DFT results

formula, symmetry, system, method, remark, result
Hf3Nb2O10, I4/mmm, "+2.4% biaxial strain in the (001) plane, other dimensions held", PBEsol, doubtful: two programs disagree under PBEsol, ΔE vs. the undeformed cell 23.86 meV/atom
HgMgSeTe, R3m, -, PBE+D3(BJ), -, computed minimum direct band gap 0.533 eV
Ir2NiCa7O12, R32, -, PBE+U, -, atomic volume 12.7 Å³/atom
MoCr2N3, P-62c, -, PBEsol, -, net magnetic moment μ 0.19 μ_B/atom
Sc4Se3Te3, -, sheet, revTPSS, -, computed minimum direct band gap 0.609 eV
ordered Zr0.5Ti0.5O2, P2_12_12, "-1.5% biaxial strain in the (010) plane, other dimensions held", PBE, -, ΔE vs. the undeformed cell 7.844 meV/atom; mean in-plane stress (negative in compression) -6.934 GPa
InAl3P2As2, Pmm2, "+1.6% uniaxial strain along [100], other dimensions held", r2SCAN, -, hole eff. mass (directional harmonic avg.) 0.282 m₀; ΔE vs. the undeformed cell 2.595 meV/atom; uniaxial stress (tension positive) 2.253 GPa
Ca2SbF, P4/mmm, -, PBEsol, -, atomic volume 24.1 Å³/atom